## NaLiZn$_3$Ge$_3$P$_4$S$_4$ [P$\bar{4}$, tetragonal]
HSE06 results
net spin moment: 0.00 μB/atom

## Sn$_3$IrF$_3$ [R$\bar{3}$c, rhombohedral]
r²SCAN+rVV10 results
net spin moment: 0.00 μB/atom

## Zn2HfTiN4 [Cc]
PBEsol results
net spin moment: 0.00 μB/atom

## Te$_5$Se [P2/c, monoclinic]
r²SCAN results
net spin moment: 0.00 μB/atom

## CdHf$_3$N$_4$ [Pm$\bar{3}$m, cubic]
r²SCAN results
net spin moment: 0.00 μB/atom

## LiMgH$_3$ [Pnma, orthorhombic]
HSE06 results
net spin moment: 0.00 μB/atom

## Ta$_2$Nb$_4$GaAl$_3$ [Immm, orthorhombic]
r²SCAN+rVV10 results
net spin moment: 0.00 μB/atom

## ZnGa$_4$P$_4$S [Imm2, orthorhombic]
r²SCAN+rVV10 results
net spin moment: 0.00 μB/atom

## ScTeS [P$\bar{1}$, triclinic]
r²SCAN results
net spin moment: 0.00 μB/atom

## RbK3PbGe3 [P-43n]
r²SCAN results
net spin moment: 0.00 μB/atom

## Sc3P2Te [P63/mmc]
r²SCAN+rVV10 results
net spin moment: 0.00 μB/atom

## SnSbTe [P4/nmm, tetragonal]
r²SCAN+rVV10 results
net spin moment: 0.00 μB/atom

## LuPb$_3$ [Pm$\bar{3}$m, cubic]
r²SCAN results
net spin moment: 0.00 μB/atom

## AuAlSi2As4 [I-4]
r²SCAN results
net spin moment: 0.00 μB/atom

## Pr$_2$CdSn$_4$ [Pnma, orthorhombic]
r²SCAN results
remark: 4f moments left out
net spin moment: 0.00 μB/atom

## eta-AuSn4 [Ccce]
r²SCAN results
net spin moment: 0.00 μB/atom

## tetragonal La2BiHfO4 [#123]
r²SCAN results
net spin moment: 0.00 μB/atom

## CoNi3 [P63/mmc]
r²SCAN results
net spin moment: 1.05 μB/atom
experiment: Co0.25Ni0.75 (alloy, Fm-3m): saturation moment per atom 0.89 μB

## Mg$_4$ZrN$_4$ [P$\bar{1}$, triclinic]
r²SCAN results
net spin moment: 0.00 μB/atom

## Al$_2$AsS$_4$ [P4/nnc, tetragonal]
r²SCAN results
net spin moment: 0.00 μB/atom

## V$_6$CoGa [P$\bar{4}$m2, tetragonal]
r²SCAN results
net spin moment: 0.01 μB/atom

## Li$_2$CN$_2$ (lithium carbodiimide) [Pnnm, orthorhombic]
r²SCAN+rVV10 results
net spin moment: 0.00 μB/atom

## Ni2In-type MnCoSi [P6$_3$/mmc, hexagonal]
r²SCAN results
net spin moment: 0.00 μB/atom

## La$_2$YTa$_2$SbO$_{12}$ [C2/c, monoclinic]
HSEsol results
net spin moment: 0.00 μB/atom